First-principles data

wurtzite InN in P63mc, +4.5% shear strain between [1-100] and [0001]
functional: OFR2
energy relative to the unstrained cell: 4.566 meV/atom
shear stress: 2.105 GPa

VPd7 in I4/mmm, -1% uniaxial strain along [110]
functional: MEAM (force field)
energy relative to the unstrained cell: 0.795 meV/atom
uniaxial stress, positive in tension: -1.793 GPa

orthorhombic ScAl<sub>3</sub>N<sub>4</sub> in No. 38, under biaxial strain of +2% in the (010) plane
functional: PBEsol
energy relative to the unstrained cell: 9.589 meV/atom
mean in-plane stress, positive in tension: 6.808 GPa

tetragonal GaAl<sub>2</sub>P<sub>3</sub> in No. 119, under biaxial strain of +1% in the (001) plane
functional: PBEsol+D3(BJ)
energy relative to the unstrained cell: 1.588 meV/atom
mean in-plane stress, positive in tension: 1.264 GPa